Simulation summary

[r2SCAN] Sc12Ni6Al (space group Im-3): ΔEf = -0.36 eV per atom
[r2SCAN] Ni14ZnIn (space group Amm2): ΔEf = 0.03 eV per atom
[r2SCAN] RhPTe (space group P213): ΔEf = -0.58 eV per atom
[r2SCAN] Cr2Ni6Ru (space group C2/m): ΔEf = 0.05 eV per atom